Simulation summary

With r²SCAN, we obtain for Si: the Si(001) surface with 2 Cl and 2 Ge added, structure 9b01ab a net change in energy since the start of -1.76 eV.